First-principles data

θ-aluminium oxide, defect pair of an interstitial H atom and a vacant Al site (H$_{\mathrm{i}}$–Va$_{\mathrm{Al}}$), charge +1, spin 3/2, on the Al site with 4 O at a mean 1.77 Å, about Cs symmetry, nucleus: Al with 4 O at 1.75 to 1.80 Å, 3.38 Å from the atom with the most spin, mean of 2 alike by r2SCAN on HSE06 geometries (remark: the isotropic part lacks core polarization) -> ²⁷Al isotropic hyperfine coupling constant -4.88 MHz, ²⁷Al anisotropic hyperfine constant b (A∥ = a + 2b) 0.23 MHz
wurtzite AlN (P63mc), C on N's site next to Si on Al's site, charge +1, spin 1/2, about Cs symmetry, nucleus: Al with 4 N at 1.88 to 1.94 Å, 2.95 Å from the atom with the most spin by HSE06 (remark: the isotropic part lacks core polarization) -> ²⁷Al isotropic hyperfine coupling constant 6.99 MHz, ²⁷Al anisotropic hyperfine constant b (A∥ = a + 2b) 0.36 MHz